{"formula": "N(CH3)3(ads) on Al3Sc(111), mixed Al–Sc termination", "case": "A = 1.16 nm²", "xc": "optB88-vdW//rev-vdW-DF2", "remark": "not checked against measurements", "mean adsorption energy per adsorbate (negative if bound) (0.9 per nm²) [eV]": -1.09, "mean adsorption energy per adsorbate (negative if bound) (1.7 per nm²) [eV]": -1.04, "mean adsorption energy per adsorbate (negative if bound) (2.6 per nm²) [eV]": -1.01, "mean adsorption energy per adsorbate (negative if bound) (3.4 per nm²) [eV]": -0.99}
{"formula": "α-AlF3(01-12) at its sixfold site", "case": "ligand transfer F* + BCl3 → Cl* + BFCl2, which hands Cl to a top Al atom (originally bonded to 6 F; already with 1 Cl in place of as many F), 1.92 nm² cell", "xc": "r2SCAN+rVV10", "remark": "the ligand ends on another atom", "zero-point correction to the reaction energy (from the separated reactants to the separated products) [eV]": 0.01}
{"formula": "dissociation of [BF2(OH)2]⁻ into [BOF2(OH)]²⁻ and H⁺ in water", "xc": "r2SCAN-D4/SMD//B3LYP-D4 with 12 explicit outer waters", "remark": "the same calculation in ωB97M-V/SMD missed its lab check; the method's mean absolute error on like measurements is 2.6 log units", "pKa at 25 °C": 14.3}
{"formula": "CdSe", "sg": "F-43m", "case": "extrinsic stacking fault on (111), repeated every 57 Å", "xc": "DFT-r2SCAN", "remark": "not checked against measurements", "calculated band gap without the fault [eV]": 1.046}
{"formula": "reaction Co(CH2CHCH2)(CO)3(g) + 2/3 Si3H8(g) → CoSi2(s) + 1/2 C2H4(g) + C2H2(g) + 3 CO(g) + 19/6 H2(g)", "xc": "rev-vdW-DF2", "remark": "this method missed its lab check, putting depositions too far uphill", "electronic reaction energy [eV]": 2.99, "reaction free energy with each gas at 1 bar (200 °C) [eV]": -1.08, "reaction free energy with each gas at 1 bar (300 °C) [eV]": -1.82, "reaction free energy with each gas at 1 bar (400 °C) [eV]": -2.57}
{"formula": "aqueous cleavage of the Si-C bond of Si(OH)3-CH2NH2 (a cluster model of a low-k film, as made or after a plasma) by F⁻", "case": "with 3 extra explicit water molecules and 1 M etchant, via an associative route", "xc": "r2SCAN-D4/SMD//B3LYP-D4", "remark": "this method missed its lab check; the change with temperature is unreliable", "log10 of the Eyring rate per bond in s⁻¹ (80 °C, 1 mol/L of etchant)": -3.7}
{"formula": "low-density a-InGaZnO4 (ρ = 5.24 g/cm³)", "case": "in the absence of defects", "xc": "r2SCAN with semicore states", "remark": "such values missed their lab check, which had only other elements; a learned potential made the glass", "mean size of the quadrupole coupling C_Q of ¹¹⁵In (mean over 8 quenched samples) [MHz]": 237, "mean size of the quadrupole coupling C_Q of ¹¹⁵In (lowest of 8 quenched samples) [MHz]": 225, "mean size of the quadrupole coupling C_Q of ¹¹⁵In (highest of 8 quenched samples) [MHz]": 249, "scatter (1σ) of the mean size of the quadrupole coupling C_Q of ¹¹⁵In (over 8 quenched samples) [MHz]": 8}
{"formula": "W (tungsten)", "sg": "No. 229", "case": "Cl hopping between interstitial positions, P_Cl2 = 1 bar, hypothetical dilute solution with compound formation suppressed", "xc": "r2SCAN + harmonic transition-state theory", "remark": "not checked against measurements", "log10 of the permeability in atoms/(m s) (100 °C)": -99.1, "log10 of the permeability in atoms/(m s) (400 °C)": -47.3, "log10 of the permeability in atoms/(m s) (800 °C)": -23.2}
{"formula": "aqueous-phase hydrolysis of the In-Sb linkage by H3O⁺ in the In(OH)2(H2O)-SbH2 cluster representing InSb", "case": "with 3 extra water molecules treated explicitly, 1 mol L⁻¹ etchant, via hydrolysis", "xc": "PBE0-D3(BJ)/SMD//B3LYP-D4", "remark": "this method missed its lab check; the change with temperature is unreliable; the metal has fewer neighbors than in many solids, so may react far more easily than its film; the metal may hold too few waters; ωB97M-V's barriers on metals are below measured ones", "log10 of the Eyring rate per bond in s⁻¹ (80 °C, 1 mol/L of etchant)": -5.3, "log10 of the Eyring rate per bond in s⁻¹ (160 °C, 1 mol/L of etchant)": -1.9}
{"formula": "fluorite NiSi2(111)/NiSi2(111) interface (Si termination on both sides) with 8 × 10¹⁴ N atoms/cm²", "case": "listed from the bottom up, close-packed rows parallel, the two leads twinned", "xc": "RPBE", "remark": "the same calculation in r2SCAN missed its lab check; an idealized interface; the parted faces rebuild; a lower structure may exist", "work of separation (at the weakest cut) [J/m²]": 1.47}
{"formula": "rutile-type TiO2 with 1 substitutional Mg on the Ti sublattice and 2 interstitial H per 16-formula-unit cell", "case": "most stable ordering identified (P1), optimized at zero stress, undistorted rutile axes labeled so that a ≤ b", "xc": "DFT-PBEsol", "remark": "not checked against measurements; the rutile cell can't hold a distortion that may lower it", "lattice constant a [Å]": 4.551, "lattice constant b [Å]": 4.682, "lattice constant c [Å]": 2.947, "volume per formula unit [Å³]": 31.40, "largest deviation of a cell angle from 90° [degrees]": 0.5}
{"formula": "N2(a) → 2 N(a), IrAl(110), Al/Ir termination", "xc": "rev-vdW-DF2", "remark": "a much lower path may exist", "N-N distance in the transition state (breaking bond) [Å]": 2.02, "magnitude of the transition state's imaginary frequency (rigid slab) [cm-1]": 290, "net Bader charge on the adsorbate in the transition state [e]": -2.11, "zero-point correction to the forward barrier [eV]": -0.07}
{"formula": "amorphous mixed oxide of indium, gallium and zinc in the atomic proportions 3:1:2", "case": "O atom (bonded to 3 In and 1 Ga at 1.88 to 2.28 Å), quenched, defect-free, sample ID 1", "xc": "r2SCAN with semicore states", "remark": "such values missed their lab check; a learned potential made the glass", "quadrupole coupling C_Q of ¹⁷O [MHz]": -2.95}
{"formula": "Ti(N(CH3)2)(NH) on N/Ti-terminated TiN(100)", "xc": "optB88-vdW//rev-vdW-DF2", "remark": "the same calculation in rev-vdW-DF2 missed its lab check", "formation energy (against Ti(s), CH4(g), NH3(g) and H2(g)) [eV]": 0.07}
{"formula": "In-Ga-Zn-O in the amorphous phase, cation composition In:Ga:Zn = 1:3:6", "xc": "DFT-r2SCAN", "remark": "a learned potential made the glass", "share of In atoms with coordination number 4 [%]": 5, "share of In atoms with coordination number 5 [%]": 55, "share of In atoms with coordination number 6 [%]": 39}
{"formula": "gaseous HOCl", "case": "name: hypochlorous acid", "xc": "ωB97X-D3(BJ)", "harmonic wavenumber (mode 1 of 3 in ascending order) [cm-1]": 800, "harmonic wavenumber (mode 2 of 3 in ascending order) [cm-1]": 1283, "harmonic wavenumber (mode 3 of 3 in ascending order) [cm-1]": 3823}
{"formula": "Al (aluminum)", "sg": "No. 225", "case": "In–vacancy pair (V_{Al}–In_{Al}), lowest-energy structure on the migration pathway", "xc": "DFT-r2SCAN", "remark": "the same calculation in PBEsol missed its lab check", "relaxation volume [Å³]": 4.8}
{"formula": "PtAg3", "sg": "No. 221", "xc": "DFT-PBEsol", "remark": "not checked against measurements", "Fermi surface area summed over both spins [Å⁻²]": 31.4, "mean Fermi velocity [×10⁵ m/s]": 9.98, "density of states at the Fermi level [states/(eV atom)]": 0.365}
{"formula": "hydroxylated monoclinic HfO2(-111), with 2.3 terminal OH and 2.3 bridging OH per nm²", "case": "tetrakis(dimethylamido)hafnium adsorbed, 1.31 nm² cell, gas at 10 Pa", "xc": "transition-state theory on ωB97M-V//r2SCAN+rVV10", "remark": "not checked against measurements", "log10 of the equilibrium fractional coverage by the intact molecule, ignoring reactions (250 °C)": 0.0}
{"formula": "oxygen-modified ML MoS2 (0.7 S/nm² replaced, each by 2 O)", "case": "cell area 1.40 nm²", "xc": "r2SCAN+rVV10", "remark": "from a provisional projection", "mean O-Mo ICOHP (added O bonded to 3 Mo) [eV]": -3.74, "mean O-Mo bond order ICOBI (added O bonded to 3 Mo)": 0.56}
{"formula": "antipolar orthorhombic (Pbca) ZrO2 with Gd on 6.25% of the cation sites and F on 3.12% of the anion sites", "case": "stress-free, one quasi-random Zr30Gd2O62F2 cell", "xc": "r2SCAN+rVV10", "remark": "not checked against measurements", "shortest edge of the pseudocubic cell [Å]": 5.055, "middle edge of the pseudocubic cell [Å]": 5.114, "longest edge of the pseudocubic cell [Å]": 5.281}
{"formula": "amorphous In-Ga-O with In:Ga = 2:1", "case": "O atom (bonded to 3 In and 1 Ga; to 3 In without the defect; 2.58 Å from the defect) at interstitial H (charge -1; as H on metal; nearest metals In at 1.8 Å, In at 2.2 Å, Ga at 2.3 Å, In at 2.6 Å and Ga at 3.5 Å)", "xc": "DFT-r2SCAN", "remark": "such values missed their lab check; a learned potential made the glass; usually not the lowest form at this charge", "quadrupole coupling C_Q of ¹⁷O [MHz]": 3.00, "field-gradient asymmetry η": 0.31}
{"formula": "gaseous GeEt2Cl2", "case": "name: dichlorodiethylgermane", "xc": "ωB97M-V without VV10//ωB97X-D3(BJ)", "dipole moment [D]": 3.11}
{"formula": "TiAl3 (titanium trialuminide)", "sg": "No. 139", "case": "Cl interstitial, preferred site, Cl with 3 Al and 2 Ti as neighbors, host Al displaced from regular lattice positions", "xc": "DFT-r2SCAN", "remark": "rough, from a coarse k-mesh", "relaxation volume [Å³]": 24.8}
{"formula": "Ga2O3 in the amorphous state", "case": "Ga atom (bonded to 5 O; 3.48 Å from the defect) at interstitial H (charge -1; as H on metal; nearest metals Ga at 1.6 Å, Ga at 2.4 Å, Ga at 2.6 Å, Ga at 2.9 Å and Ga at 2.9 Å)", "xc": "HSE06 on r2SCAN geometries", "remark": "such values missed their lab check; a learned potential made the glass; the structure isn't a minimum in HSE06; usually not the lowest form at this charge", "quadrupole coupling C_Q of ⁷¹Ga [MHz]": 11.7}
{"formula": "single Ag atom on freestanding 1H-phase MoSe2 monolayer with both Se atoms removed from each of two neighbouring columns", "xc": "HSE06+rVV10 on r2SCAN+rVV10 geometries", "remark": "the same calculation in r2SCAN+rVV10 missed its lab check", "binding energy (at its deepest site, against the free atom, positive if bound) [eV]": 2.51, "energy relative to the free atom (at the transition state for passing through) [eV]": -1.53, "energy relative to an adatom on the pristine sheet (at its deepest site) [eV]": -1.77, "energy relative to an adatom on the pristine sheet (at the transition state for passing through) [eV]": -0.79}
{"formula": "amorphous Si3N4 with 4.3 NH2 and 4.3 NH per nm²", "case": "surface N atom (bonded to 3 H and Si; donating an H bond to N; 0.9 Å below the adsorbate-free surface's top heavy atom) beside reacted MeSO3H (split into CH3O3S (on Si) and H (on N)), coverage 0.86 per nm²", "xc": "r2SCAN on r2SCAN+rVV10 geometries", "remark": "one small patch, and a learned potential made the glass; the surface is metastable, as it has a lower form; other products may be lower", "Bader charge of N (ground state) [e]": -1.46, "Bader charge of N (with the core hole, counting its charge) [e]": -1.40}
{"formula": "titanium adatom on ruthenium (0001)", "xc": "r2SCAN+rVV10", "remark": "this method missed its lab check on metal adatoms", "adsorption energy from the free atom (negative if bound) [eV]": -5.879}
{"formula": "the Σ13 (001) twist grain boundary in fcc Ir", "xc": "DFT-r2SCAN", "radius of the largest interstitial hole, to the nearest nucleus [Å]": 2.10}
{"formula": "LiF bulk", "sg": "Fm-3m", "case": "etch reaction LiF(s) + NH3(g) → LiF(NH3)(g)", "xc": "rev-vdW-DF2//r2SCAN+rVV10", "remark": "only r2SCAN+rVV10 has a lab check's verdict", "overall reaction energy per atom removed [eV]": 1.88}
{"formula": "a-SiCN:H with 39 at.% H (modeled as Si36N22C28H54)", "case": "reaction Si-N + H2 → Si-H + H-N of one molecule with one Si-N bond, cleavage of one typical 1.78 Å bond between the attacked Si (bonded to 3 N, 1 C) and N (bonded to 3 Si, at 120° and 125° to the cleaved bond)", "xc": "r2SCAN+rVV10", "remark": "this method missed its lab check on reaction energies; the glass is a bond-switching model", "reaction energy (from the free gas and the empty glass, negative if favourable) [eV]": 1.00}
{"formula": "Si DB with three Si nearest neighbours near the interface of Si(001)/SiO2/HfO2:La", "case": "at a depth of 0.7 Å in Si, measured from interface 4 between its lower (001) face and SiO2", "xc": "DFT-HSE06", "remark": "one site in one model; this method failed its lab check", "transition level above valence band of Si (+1/0) [eV]": 0.14, "transition level below conduction band of Si (+1/0) [eV]": 0.98, "transition level above valence band of amorphous HfO2 (+1/0) [eV]": 2.89, "transition level below conduction band of amorphous HfO2 (+1/0) [eV]": 2.66, "transition level above valence band of amorphous SiO2 (+1/0) [eV]": 3.84, "transition level below conduction band of amorphous SiO2 (+1/0) [eV]": 3.63}